Computed values

NaBeP (space group P-6m2) / PBEsol / C13 5.51 GPa / C33 73.93 GPa / C44 13.47 GPa / νH 0.233
Co3Si (space group I4/mmm), substitutional arsenic on the silicon site, 1-in-8 replacement / rVV10 / D(E) averaged from about 0.4 eV below to about 0.4 eV above EF 1.318 states/eV per atom / near-EF spin polarization -13.33 % / total spin moment per cell 17.56 μB / largest atomic spin magnetic moment 1.084 μB